With r2SCAN, we obtain for a Ga atom (bonded to 4 O; 3.26 Å from the defect) at an O vacancy holding two H (charge 0; as two H on metals; the missing O was bonded to 2 In and 1 Zn; nearest metals In at 2.0 Å, In at 2.4 Å, Zn at 3.2 Å, Ga at 3.3 Å and Ga at 3.6 Å) in amorphous InGaZnO4 (remark: such values missed their lab check; a learned potential made the glass) a ⁷¹Ga quadrupole coupling constant (C_Q) of 24.9 MHz and an asymmetry parameter η of the electric field gradient tensor of 0.71.
With r2SCAN, we obtain for a Ga atom (neighbours O at 1.85, 1.85 and 1.92 Å; H at 1.54 Å; nearest metal Ga at 2.97 Å; 1.54 Å from the defect) at interstitial H (charge -1; as H on metal; nearest metals Ga at 1.5 Å, Ga at 2.7 Å, Ga at 2.9 Å, Ga at 3.1 Å and Ga at 3.4 Å) in amorphous Ga₂O₃ (remark: such values missed their lab check; a learned potential made the glass; usually not the lowest form at this charge) a ⁷¹Ga quadrupole coupling constant (C_Q) of -30.0 MHz and an asymmetry parameter η of the electric field gradient tensor of 0.65.